First-principles data

Q: What does LAK on r²SCAN geometries give for a Zn atom (bonded to 4 O; 3.81 Å from the defect) at interstitial H (charge -1; as a hydroxyl; nearest metals Ga at 2.4 Å, Zn at 2.5 Å, Ga at 2.5 Å, Zn at 2.7 Å and Zn at 2.8 Å) in amorphous InGaZnO4 (cooled at 3 K/ps) (remark: such values missed their lab check; a learned potential made the glass; it may ionize in a larger cell; metals trap two of the electrons, and in HSE06 such forms are almost never as stable as charge +1; includes a lasting rearrangement of the glass; the sign means little, as η is near 1)?
A: The C_Q(⁶⁷Zn) is 15.3 MHz.